DFT results

RbAuSe in Cmcm, orthorhombic, +4.5% biaxial strain in the (001) plane | GW (G0W0@PBE) | calculated direct gap Eg,dir 3.163 eV
WMoO4 in P-6m2 | mBJ | calculated direct gap Eg,dir 1.528 eV
Na3VO4 in I-42m, tetragonal | HSEsol | calculated direct gap Eg,dir 5.734 eV
ScBa2NbO6 in P4/mmm, tetragonal | HSE03 | calculated direct gap Eg,dir 1.740 eV
InBN2 in Amm2 | HSE06@PBE | calculated direct gap Eg,dir 1.610 eV
ordered PbZr0.5Ti0.5O3 in Pmm2, orthorhombic | HSE06 | calculated direct gap Eg,dir 3.705 eV
alumotantite (AlTaO4), -2% biaxial strain in the (100) plane | HSE06@PBE | calculated direct gap Eg,dir 5.476 eV
ordered Hf0.75Zr0.25O2 in P-42m, tetragonal | LDA | calculated direct gap Eg,dir 4.436 eV